DFT results

Crystal & Symmetry & Functional & Absorption cross section per particle volume (C_abs/V) for a small sphere immersed in water, 400 to 700 nm [μm²/μm³] & Absorption cross section per particle volume (C_abs/V) for a small sphere immersed in water, 700 to 1350 nm [μm²/μm³] \\
\hline
monoclinic Ti5MoC6 & C2/m, No. 12 & DFT (r2SCAN) & 8.8 & 7.7 \\
monoclinic NiPt3 & C2/m, No. 12 & DFT (r2SCAN) & 12 & 2.6 \\
rhombohedral Sc8CP3Se4 & R-3m, No. 166 & DFT (r2SCAN) & 12 & 11 \\
cubic RuPdCuGe & F-43m, No. 216 & DFT (r2SCAN) & 15 & 5.8 \\